DFT results

Crystal  Symmetry  Theory  Volume [Å³ per atom]
indium telluride (InTe3)  Cmcm  r²SCAN+rVV10  30.7